With DD-RSH-CAM, we obtain for Zr-site Ga (Ga_Zr) in baddeleyite (ZrO2) a nearest-neighbour distance dNN of Ga (neighbour: O), charge +1 of 1.88 Å, a Δr(Ga) from the lattice site, q = +1 of 0.46 Å, a nearest-neighbour distance dNN of Ga (neighbour: O), charge -1 of 1.92 Å, a Δr(Ga) from the lattice site, q = -1 of 0.18 Å, a nearest-neighbour distance dNN of Ga (neighbour: O), charge -3 of 2.08 Å and a Δr(Ga) from the lattice site, q = -3 of 0.20 Å.

With DFT-r2SCAN, we obtain for Ti-site Ga (Ga_Ti) in cubic SrTiO3 (Pm-3m, #221) a nearest-neighbour distance dNN of Ga (neighbour: O), charge +1 of 1.85 Å, a Δr(Ga) from the lattice site, q = +1 of 0.23 Å, a nearest-neighbour distance dNN of Ga (neighbour: O), charge -1 of 1.97 Å and a Δr(Ga) from the lattice site, q = -1 of 0.00 Å.

Calculations on Ga on Ba's site in tetragonal BaTiO3 (P4mm) with DFT-r2SCAN (remark: the perfect host is probably unstable at 0 K; this charge state isn't settled) yield a nearest-neighbour distance dNN of Ga (neighbour: O), charge +1 of 1.90 Å, a Δr(Ga) from the lattice site, q = +1 of 1.30 Å, a nearest-neighbour distance dNN of Ga (neighbour: O), charge 0 of 2.04 Å and a Δr(Ga) from the lattice site, q = 0 of 0.99 Å.

With DFT-r2SCAN, we obtain for Zr-site Ga (Ga_Zr) in HfZrO4 (Cmmm, #65) a nearest-neighbour distance dNN of Ga (neighbour: O), charge +2 of 1.81 Å, a Δr(Ga) from the lattice site, q = +2 of 0.64 Å, a nearest-neighbour distance dNN of Ga (neighbour: O), charge 0 of 1.98 Å and a Δr(Ga) from the lattice site, q = 0 of 0.08 Å.